Xe (R-3m), at 4 GPa
functional: HSE06+D3
ρ: 5.073 g/cc
average nearest-neighbor distance: 3.932 Å
shortest interatomic distance involving Xe: 3.932 Å
lab value: Xe (solid, Fm-3m) at ambient pressure: density 3.6 g/cm³

Ga4Mn3 (No. 71)
functional: r2SCAN
ρ: 7.019 g/cc
average nearest-neighbor distance: 2.554 Å
lattice constant a: 2.853 Å
unit-cell parameter b: 4.156 Å
c lattice constant: 17.70 Å
average distance from the Mn site to the atoms in its nearest-neighbour shell: 2.752 Å

As2BaO4 (No. 166)
functional: HSE06+D3
ρ: 4.907 g/cc
average nearest-neighbor distance: 1.972 Å
lattice constant a: 3.742 Å
c lattice constant: 29.40 Å
average distance from the As site to the atoms in its nearest-neighbour shell: 1.725 Å

S2Se4Te2VW3 (No. 156)
functional: r2SCAN+D3(BJ)
ρ: 8.197 g/cc
average nearest-neighbor distance: 2.539 Å
lattice constant a: 3.321 Å
c lattice constant: 26.26 Å
average nearest-neighbor distance at the 6-coordinate V site: 2.486 Å

NbZrCoSi2 (C2/m)
functional: r2SCAN
ρ: 6.647 g/cc
average nearest-neighbor distance: 2.416 Å
lattice constant a: 9.943 Å
unit-cell parameter b: 3.704 Å
c lattice constant: 9.215 Å
angle β between the conventional lattice vectors a and c: 118.2 degrees

AgCo7 (No. 225)
functional: r2SCAN
ρ: 9.257 g/cc
average nearest-neighbor distance: 2.546 Å
lattice constant a: 7.201 Å
average nearest-neighbor distance at the 12-coordinate Co site: 2.546 Å

Pt2Se3Te3Ti (No. 156)
functional: r2SCAN+rVV10
ρ: 8.062 g/cc
average nearest-neighbor distance: 2.611 Å
lattice constant a: 3.827 Å
c lattice constant: 17.18 Å
average nearest-neighbor distance at the 6-coordinate Ti site: 2.700 Å

Ag4BaSn (No. 216)
functional: PBEsol
ρ: 8.789 g/cc
average nearest-neighbor distance: 2.998 Å
lattice constant a: 8.039 Å
average nearest-neighbor distance at the 16-coordinate Ba site: 3.371 Å

Mn4Ga2GeC (P-3m1)
functional: r2SCAN
ρ: 6.960 g/cc
average nearest-neighbor distance: 2.404 Å
lattice constant a: 2.896 Å
c lattice constant: 14.57 Å
average distance from the Mn site to the atoms in its nearest-neighbour shell: 2.620 Å

AlB4Sb5 (No. 44)
functional: r2SCAN
ρ: 5.581 g/cc
average nearest-neighbor distance: 2.322 Å
lattice constant a: 3.825 Å
unit-cell parameter b: 19.35 Å
c lattice constant: 5.459 Å
average distance from the Sb site to the atoms in its nearest-neighbour shell: 2.310 Å

F2GeH2 (No. 12)
functional: r2SCAN+rVV10
remark: doubtful
ρ: 2.766 g/cc
c lattice constant: 6.332 Å
angle β between the conventional lattice vectors a and c: 105.5 degrees
average nearest-neighbor distance at the 4-coordinate F site: 2.334 Å

GaGePSe (No. 156)
functional: r2SCAN+D3(BJ)
ρ: 4.532 g/cc
average nearest-neighbor distance: 2.397 Å
lattice constant a: 3.689 Å
c lattice constant: 7.842 Å
average nearest-neighbor distance at the 3-coordinate P site: 2.364 Å

Al3AsN2 (No. 155)
functional: r2SCAN+rVV10
ρ: 2.542 g/cc
average nearest-neighbor distance: 1.893 Å
lattice constant a: 5.453 Å
average distance from the Al site to the atoms in its nearest-neighbour shell: 1.804 Å

SrHfSb (I4/mmm)
functional: r2SCAN
ρ: 7.333 g/cc
average nearest-neighbor distance: 3.123 Å
lattice constant a: 4.454 Å
c lattice constant: 17.71 Å
average nearest-neighbor distance at the 8-coordinate Hf site: 3.093 Å

CaFeSi2 (No. 63)
functional: r2SCAN
ρ: 3.581 g/cc
average nearest-neighbor distance: 2.522 Å
lattice constant a: 4.231 Å
unit-cell parameter b: 17.01 Å
c lattice constant: 3.920 Å
average distance from the Si site to the atoms in its nearest-neighbour shell: 2.378 Å

Cu2Mn2TeO6 (C2/m)
functional: r2SCAN
remark: not the ground state
ρ: 5.005 g/cc
average nearest-neighbor distance: 1.888 Å
lattice constant a: 5.795 Å
unit-cell parameter b: 9.202 Å
c lattice constant: 5.925 Å
angle β between the conventional lattice vectors a and c: 104.7 degrees

BaCoHO2 (No. 123)
functional: PBEsol
ρ: 6.742 g/cc
average nearest-neighbor distance: 2.068 Å
lattice constant a: 3.873 Å
c lattice constant: 3.765 Å
average nearest-neighbor distance at the 6-coordinate Co site: 1.918 Å

AlLaOSe2 (No. 129)
functional: r2SCAN
ρ: 5.344 g/cc
average nearest-neighbor distance: 2.354 Å
lattice constant a: 4.025 Å
c lattice constant: 13.03 Å
average nearest-neighbor distance at the 6-coordinate Al site: 2.692 Å

As2CeK3S8 (No. 14)
functional: PBEsol
ρ: 2.876 g/cc
average nearest-neighbor distance: 2.450 Å
lattice constant a: 9.405 Å
unit-cell parameter b: 16.76 Å
c lattice constant: 9.748 Å
angle β between the conventional lattice vectors a and c: 93.92 degrees

BaO6RuScSr (No. 216)
functional: r2SCAN
remark: not the ground state
ρ: 5.907 g/cc
average nearest-neighbor distance: 2.145 Å
lattice constant a: 8.067 Å
average nearest-neighbor distance at the 6-coordinate Ru site: 1.951 Å

Ba2CaTe3 (No. 164)
functional: r2SCAN
ρ: 4.828 g/cc
average nearest-neighbor distance: 3.386 Å
lattice constant a: 4.830 Å
c lattice constant: 11.88 Å
average nearest-neighbor distance at the 6-coordinate Te site: 3.423 Å

NSc4Si2 (No. 139)
functional: r2SCAN
ρ: 3.269 g/cc
average nearest-neighbor distance: 2.368 Å
lattice constant a: 4.228 Å
c lattice constant: 14.21 Å
average nearest-neighbor distance at the 9-coordinate Si site: 2.935 Å

FLiPbSe (No. 129)
functional: PBEsol
ρ: 6.944 g/cc
average nearest-neighbor distance: 2.537 Å
lattice constant a: 4.064 Å
c lattice constant: 9.039 Å
average nearest-neighbor distance at the 4-coordinate Pb site: 2.522 Å

SrMgCoGa2 (P4/mmm), spins alternating (110) planes
functional: PBEsol
ρ: 5.102 g/cc
average nearest-neighbor distance: 2.509 Å

Nb4Ta5 (No. 139)
functional: r2SCAN
ρ: 13.05 g/cc
average nearest-neighbor distance: 2.848 Å
lattice constant a: 9.915 Å
c lattice constant: 3.304 Å
average nearest-neighbor distance at the 8-coordinate Nb site: 2.856 Å

Be3HgTe7Zn3 (No. 160)
functional: HSE06
ρ: 5.806 g/cc
average nearest-neighbor distance: 2.533 Å
lattice constant a: 4.225 Å
c lattice constant: 73.11 Å
average distance from the Te site to the atoms in its nearest-neighbour shell: 2.581 Å

F6ScTl (No. 148)
functional: r2SCAN
ρ: 5.016 g/cc
average nearest-neighbor distance: 2.043 Å
lattice constant a: 5.299 Å
c lattice constant: 14.84 Å
average nearest-neighbor distance at the 6-coordinate Sc site: 2.025 Å

LuO9Ta3 (No. 62)
functional: r2SCAN
ρ: 9.608 g/cc
average nearest-neighbor distance: 1.987 Å
lattice constant a: 6.365 Å
unit-cell parameter b: 7.535 Å
c lattice constant: 12.42 Å
average nearest-neighbor distance at the 9-coordinate Lu site: 2.398 Å

GaIn2Sb3 (No. 15)
functional: r2SCAN
ρ: 6.887 g/cc
average nearest-neighbor distance: 2.919 Å
angle β between the conventional lattice vectors a and c: 109.0 degrees

HfGeSeTe3 (Cmc21)
functional: r2SCAN+D3(BJ)
ρ: 6.862 g/cc
average nearest-neighbor distance: 2.642 Å
lattice constant a: 3.929 Å
unit-cell parameter b: 16.80 Å
c lattice constant: 10.46 Å
average nearest-neighbor distance at the 8-coordinate Hf site: 2.901 Å

BeCu2SiTeSe3 (P1), P1 order with 50% unlike pairs
functional: PBEsol
ρ: 5.250 g/cc
average nearest-neighbor distance: 2.296 Å
lattice constant a: 6.721 Å
unit-cell parameter b: 6.816 Å
c lattice constant: 7.756 Å

C4Cr2Hf3N (No. 160)
functional: PBEsol
remark: doubtful
ρ: 10.98 g/cc
average nearest-neighbor distance: 2.167 Å
lattice constant a: 3.167 Å
c lattice constant: 36.64 Å
average nearest-neighbor distance at the 6-coordinate Cr site: 2.121 Å